Computed values

compound & space group & system & method & remark & E$_{b}$ of interstitial S to the vacancy (no ZPE, E$_{b}$ > 0 for attraction) [eV] & trapping energy of interstitial sulfur at the vacancy (positive if trapping is favourable, including r2SCAN zero-point energy) [eV] \\
\hline
ScAl & Pm-3m & S trapped at a vacancy of Sc, S next to 7 Sc and 3 Al, one Al atom moved from its own site to a site of Sc & PBEsol on rescaled r2SCAN geometries & not checked against measurements & 0.84 & 0.87 \\